Computed values

The initial uptake of HfCl4 after the inhibitor aniline (100 Pa; a full layer wherever it stays) on bare NiSi(010), in the setting Pnma, whose b is the shortest axis versus amorphous SiO2 with 4.1 OH per nm² (gas-phase precursor at a pressure of 10 Pa) was studied in transition-state theory on r2SCAN+rVV10 (no better than guessing on published processes) (remark: this method missed its lab check on sticking probabilities; first steps on ideal surfaces, not a film's selectivity; one patch of a glass that a learned potential made; the limits are for a further step that takes 1 s or no time; the slab has a lower form; this approach missed its lab check on selectivity; uptake on NiSi(010) is rough), where its lower limit of log10 of the uptake rate on NiSi(010) over that on SiO2 (150 °C) equals -16.3 and its upper limit of log10 of the uptake rate on NiSi(010) over that on SiO2 (150 °C) equals 0.0.

Within HSE06 on r2SCAN geometries, an O atom (neighbours Ga at 2.02 Å (which has 4 O), In at 2.16 Å (5 O), In at 2.22 Å (5 O), In at 2.26 Å (5 O); 2.65 Å from the defect) at an O vacancy (charge +1; the missing O was bonded to 4 In; nearest metals In at 2.2 Å, In at 2.3 Å, In at 2.3 Å, In at 2.4 Å and In at 3.6 Å) in a-InGaO (In:Ga = 3:1) (remark: not checked against measurements; a learned potential made the glass; it may ionize in a larger cell; this form is never the stable one in HSE06) is found to have an isotropic ¹⁷O hyperfine coupling of -69.1 MHz, a principal ¹⁷O hyperfine value (smallest in size) of -61.3 MHz, a principal ¹⁷O hyperfine value (middle in size) of -62.5 MHz and a principal ¹⁷O hyperfine value (largest in size) of -83.6 MHz.

Within one-shot HSE06 on r2SCAN+rVV10 orbitals and geometries, a freestanding HfO2 membrane with (112) faces and 8 cation layers, derived from the tetragonal P42/nmc polymorph (indexed with a = 3.6 Å, b = 3.6 Å, c = 5.2 Å, O adatoms in a peroxo configuration, 3 per 36 Å² cell on each face) (remark: this method missed its lab check; it may have no barrier to the lower form; only metastable; the k-mesh can miss a band edge) is found to have an ionisation energy (from the bulk band edge, mean of both faces) of 9.41 eV.

An In atom (bonded to 4 O; 3.78 Å from the defect) at interstitial H (charge -1; as a hydroxyl; nearest metals Zn at 2.5 Å, Zn at 2.5 Å, Zn at 2.7 Å, Zn at 3.2 Å and Zn at 3.6 Å) in low-density amorphous structure of InGaZnO4 at 5.53 grams per cubic centimetre was studied in HSE06 on r2SCAN geometries (remark: such values missed their lab check, which had only other elements; a learned potential made the glass; it may ionize in a larger cell; metals trap two of the electrons, and in HSE06 such forms are almost never as stable as charge +1; includes a lasting rearrangement of the glass), where its quadrupole coupling C_Q of ¹¹⁵In equals -214 MHz.

C migration by the interstitial mechanism in TiSi in Pnma (in the fastest direction, along [010], under 1 bar each of CH4 and H2, as if the solution stayed dilute and no compound formed) was studied in PBEsol + harmonic transition-state theory on rescaled r2SCAN geometries and vibrations (remark: not checked against measurements; reaching this path from the most stable site may cost more), where its log10 of the permeability in atoms/(m s) (100 °C) equals -27.1, its log10 of the permeability in atoms/(m s) (400 °C) equals -2.8 and its log10 of the permeability in atoms/(m s) (800 °C) equals 8.7.

the gas-phase oxidative addition Ir(C2H4)Cp + NH3 → IrH(C2H4)(NH2)Cp was studied in PBE0-D3(BJ)//ωB97X-D3(BJ) (remark: the same calculation in ωB97M-V missed its lab check on transition metals' reaction enthalpies), where its reaction enthalpy at 298 K equals -70.7 kJ/mol.

The reaction Li* + F* + Ga(NMe2)3(g) → Li(NMe2)* + GaF(NMe2)2(g) at a top Li atom (originally bonded to 5 F) on LiF(100) (1.18 nm² cell) was studied in ωB97M-V//r2SCAN+rVV10 (remark: not checked against measurements), where its reaction energy of the ligand's uptake equals 2.24 eV.

the surface reaction Mo(PF2)2(PF3)_ads → Mo(PF2)2_ads + PF3_ads over Mo(110) was studied in r2SCAN+rVV10//rev-vdW-DF2 (remark: the same calculation in rev-vdW-DF2 missed its lab check; a ligand is bound by another atom than usual; the saddle is mainly another motion than the bond's breaking; a reactant or product has no intact minimum; further bonds break past the saddle), where its activation barrier from the adsorbed reactant equals 0.09 eV.

A free-standing (0001) slab, 1.85 nm thick, of hexagonal WC in P-6m2 (13 atomic planes, both outermost planes W, [11-20] transport at 300 K, from projections onto atom-centered spheres) was studied in r2SCAN, where its share of the ballistic conductance (layer 7 from the top, W) equals 7.6 %.

The band of the Ge-B stretch of BH2 bonded to Ge and Si (mixed with the Si-B stretch of BH2 bonded to Ge and Si; motion of the slab's own bonds; one mode per cell) at the reacting site after the step B2H6(g) → BH3* + BH3(g) (at the two atoms of one dimer (bare Si and bare Ge)) on otherwise H-covered Si(001)-2×1 (2.4 nm² cell) was studied in PBEsol (remark: the product may have lower forms), where its harmonic wavenumber equals 501 cm-1.

wurtzite-structure GaN with 16.7% of its cation sites occupied by Gd ((0001) monodomain film, in-plane biaxial strain +1%, a single quasi-random Ga40Gd8N48 configuration) was studied in LDA (remark: not checked against measurements), where its piezoelectric constant e33 equals 1.50 C/m², its piezoelectric constant e31 equals -0.53 C/m², its piezoelectric constant e15 equals -0.30 C/m² and its piezoelectric constant e31,f of a clamped film equals -1.14 C/m².

A Co-on-Zr substitution (Co_Zr) in monoclinic ZrO2 in P21/c (net magnetization 4 μB (q = +1), 5 μB (q = 0)) was studied in HSE06 (remark: the same atoms are lower as another defect; the spin is unsure; from an extrapolated curve; such barriers missed their lab check, and real ones can be far lower), where its classical capture barrier from the configuration-coordinate curves (electron capture at charge +1) equals 2.26 eV.

Within RPBE on r2SCAN geometries, amorphous TiB2 with one added Ir atom (initially placed in the largest voids and relaxed, averaged over sites) (remark: the same calculation in r2SCAN missed its lab check; a learned potential made the glass; the glass settled further at some sites; some hops end in hardly any well; single hops understate the barrier to diffusion) is found to have a barrier of the easiest single hop of 1.94 eV and a solution energy at the easiest hop's saddle (against bulk Ir) of 0.92 eV.

Within HSE06 on r2SCAN geometries, a Ga atom (bonded to 4 O; 3.91 Å from the defect) at interstitial H (charge -1; as H on metal; nearest metals Zn at 1.6 Å, Ga at 1.8 Å, In at 3.1 Å, Ga at 3.2 Å and Ga at 3.2 Å) in amorphous In-Ga-Zn oxide (In:Ga:Zn = 1:2:1) (remark: such values missed their lab check; a learned potential made the glass; usually not the lowest form at this charge) is found to have a quadrupole coupling C_Q of ⁷¹Ga of 16.4 MHz.

B at the Σ5 (310)[001] symmetric tilt grain boundary in fcc Cu (most stable interstitial site, one solute atom per 0.81 nm²) was studied in r2SCAN (remark: this method missed its lab check), where its segregation energy from an interstitial site in bulk Cu (negative if bound) equals -1.65 eV.

The reaction phenol → OPh* + H* (by O-H scission, opening one of the surface's Si-N bonds) on amorphous Si3N4 surface with 4.3 NH2 nm⁻² and 4.3 NH nm⁻² (in-plane cell area 1.16 nm²) was studied in HSE06-D3(BJ)//r2SCAN+rVV10 (remark: r2SCAN+rVV10 missed its lab check on barriers; its edge-sharing tetrahedra may be unusually reactive; one patch of a glass that a learned potential made; the slab has a lower form), where its activation barrier (from the adsorbed state) equals 1.25 eV and its transition-state energy (relative to the separated reactants) equals 0.07 eV.

Within HSE06 on r2SCAN+rVV10 geometries, zinc blende GaN doped with 33.3% Lu on the cation sites (unstressed, disorder represented by a single Ga32Lu16N48 quasirandom cell) (remark: not checked against measurements) is found to have an energy relative to the wurtzite phase of 69.4 meV per formula unit.

Within r2SCAN-D4//PBE0-D3(BJ), the gas-phase reaction SbH2(NEt2) → SbH2(NHEt) + C2H4 (remark: not checked against measurements) is found to have an activation enthalpy at 298 K (one step) of 232.6 kJ/mol.

Within harmonic transition-state theory on optB88-vdW//rev-vdW-DF2, the reaction MoOCl4* + Si* → MoOCl3* + SiCl* on Si-terminated Mo3Si(110) (remark: the same calculation in rev-vdW-DF2 missed its lab check on barriers) is found to have a log10 of the forward rate constant in s⁻¹ (200 °C, per site at unit coverages) of 5.7, a log10 of the forward rate constant in s⁻¹ (300 °C, per site at unit coverages) of 6.9, a log10 of the forward rate constant in s⁻¹ (400 °C, per site at unit coverages) of 7.8 and a log10 of the backward rate constant in s⁻¹ (300 °C, per site at unit coverages) of 4.1.

La,Al-codoped t-ZrO2 (P42/nmc) with 3.12% La and 3.12% Al on the cation sublattice and 1.56% of O sites vacant for charge compensation (unstressed, disorder represented by a single Zr30LaAlO63 quasirandom cell) was studied in HSE06 on r2SCAN+rVV10 geometries (remark: not checked against measurements), where its highest filled level relative to the polar Pca21 phase's (aligned at the anions) equals -0.09 eV and its lowest empty level relative to the polar Pca21 phase's (aligned at the anions) equals 0.51 eV.

the gas-phase reaction Ru(EtCp)Et(CO)2 → Ru(EtCp)H(CO)2 + C2H4 was studied in ωB97M-V//PBE0-D3(BJ) in PySCF (remark: not checked against measurements), where its reaction enthalpy at 298 K equals 57.6 kJ/mol.

the reaction 23 TiAl(s) + AlH3(N(CH3)3)(g) → 12 TiAl2(s) + Ti2N(s) + 6 TiH2(s) + 3 TiC(s) was studied in optB88-vdW//rev-vdW-DF2 (remark: this method missed its lab check, putting depositions too far uphill), where its electronic reaction energy equals -14.80 eV, its reaction free energy with each gas at 1 bar (200 °C) equals -13.59 eV, its reaction free energy with each gas at 1 bar (300 °C) equals -13.19 eV and its reaction free energy with each gas at 1 bar (400 °C) equals -12.82 eV.

Within LAK on r2SCAN geometries, a Ga atom (neighbours O at 1.81, 1.84, 1.85 and 1.91 Å; nearest metal Ga at 3.05 Å; 2.23 Å from the defect) at an O vacancy (charge +1; the missing O was bonded to 3 Ga; nearest metals Ga at 1.9 Å, Ga at 2.2 Å, Ga at 2.6 Å, Ga at 2.7 Å and Ga at 2.9 Å) in Ga2O3 in the amorphous phase (remark: a learned potential made the glass; this form is never the stable one in HSE06) is found to have a net s spin on the atom (in its PAW sphere) of 0.002 electrons, a net p spin on the atom (in its PAW sphere) of 0.000 electrons and a net d spin on the atom (in its PAW sphere) of 0.001 electrons.

Within PBEsol, wurtzite GaN with Lu on 8.33% of the cation sites ((0001) film at -2% biaxial strain, one quasi-random Ga44Lu4N48 cell, single domain) (remark: not checked against measurements) is found to have an elastic constant C11 of 338 GPa, an elastic constant C12 of 153 GPa, an elastic constant C13 of 113 GPa, an elastic constant C33 of 365 GPa and an elastic constant C44 of 77 GPa.

Within scalar-relativistic r2SCAN, an isolated system of one neutral silicon atom and one neutral tantalum atom (lowest electronic state located, positive if the negative end points away from Ta) is found to have a dipole moment (0.25 Å apart) of 2.36 D, a dipole moment (0.3 Å apart) of 1.49 D, a dipole moment (0.35 Å apart) of 0.82 D, a dipole moment (0.4 Å apart) of 3.23 D, a dipole moment (0.45 Å apart) of 1.75 D and a dipole moment (0.5 Å apart) of 3.04 D.

An In atom (bonded to 4 O; to 6 O without the defect; 2.73 Å from the defect) at interstitial H (charge +1; as a hydroxyl; nearest metals In at 2.6 Å, In at 2.6 Å, In at 2.7 Å, In at 2.8 Å and In at 2.8 Å) in a-InZnO (In:Zn = 1:1) was studied in r2SCAN (remark: not checked against measurements; a learned potential made the glass; includes a lasting rearrangement of the glass; without the cell's charged background, about 0.2 eV higher per unit of positive charge; with the core hole its sign may differ), where its initial-state In 1s binding-energy shift (relative to its element's mean in the defect-free film) equals 0.45 eV and its initial-state In 1s binding-energy shift (relative to the same atom without the defect) equals -0.23 eV.

Within ωB97M-V//ωB97X-D3(BJ), gaseous RhF2 (name: rhodium difluoride) is found to have a Rh 4d share of the extra electron's orbital in the relaxed anion of 54 %, a Rh 5s share of the extra electron's orbital in the relaxed anion of 37 %, a F 2p share of the extra electron's orbital in the relaxed anion of 8 % and a root-mean-square radius of the extra electron's orbital in the relaxed anion of 1.5 Å.

a short-circuited RhAl(110)/wurtzite AlN(0001)/RhAl(110) capacitor (8 cation planes thick, CsCl-type RhAl strained to fit the film, abrupt single-domain model, at the interface that the polarization points away from) was studied in r2SCAN+rVV10 (remark: not checked against measurements; the electrode is strained by up to 6.4%), where its distance from the film's outermost cations to the electrode's first plane equals 2.58 Å, its buckling of the electrode's first plane equals 0.43 Å, its Bader charge of the nearer half of the electrode equals 5.01 e/nm², its mean Bader charge of the film's outermost N equals -2.26 e and its greatest height of the film's N beyond its outermost cations equals 0.69 Å.

A Cl atom (bonded to In of the surface) of the adsorbed product of the step MoO2Cl2 → MoO2Cl* + Cl* on bare InP(110) (coverage 0.68 per nm²) was studied in PBEsol ΔSCF on r2SCAN+rVV10 geometries (remark: not checked against measurements; the product may have lower forms), where its core-level Cl 2p3/2 binding-energy shift (relative to Cl bonded to Mo in gaseous MoO2Cl2) equals -3.91 eV.

Within r2SCAN + spin-orbit coupling + Boltzmann transport with a constant mean free path, LuNiGe3 in Cmmm (r2SCAN structure, axes c < a < b) (remark: the same calculation in r2SCAN missed its lab check; so anisotropic that a polycrystal's value can lie far from the mean) is found to have an apparent carrier density from the size of the mean Hall coefficient at 295 K of 10.6 ×10²² cm⁻³ and a Hall mobility at 295 K per nm of mean free path of 0.285 cm²/(V s).

Within transition-state theory on HSE06-D3(BJ)//r2SCAN+rVV10, the reaction O-H* + RuCp2 → O-Ru(C5H5)* + CpH (RuCp2 = bis(cyclopentadienyl)ruthenium) on a-SiO2 (4.1 OH/nm²) (10 Pa gas pressure, 1.45 nm² cell) (remark: r2SCAN+rVV10 missed its lab check on sticking probabilities; includes a surface proton's move; one patch of a glass that a learned potential made; the adsorbed and transition states count from slightly different forms of the surface; the reference surface relaxed to a lower form; the slab has a lower form) is found to have a log10 of the net rate per site in s⁻¹, ignoring competing reactions (150 °C) of -14.0, a log10 of the net rate per site in s⁻¹, ignoring competing reactions (250 °C) of -10.5, a log10 of the net rate per site in s⁻¹, ignoring competing reactions (350 °C) of -8.2 and a log10 of the net rate per site in s⁻¹, ignoring competing reactions (450 °C) of -6.7.

the N_O defect in a-In-Ga-Zn-O with a cation ratio of In:Ga:Zn = 1:1:4 (mean over sites, EF = E_CBM, vs. ½N2 and ½O2) was studied in HISS (remark: a learned potential made the glass; not checked against measurements, and a related check on crystals missed), where its formation energy (charge +1) equals 6.18 eV and its formation energy (charge -1) equals 3.80 eV.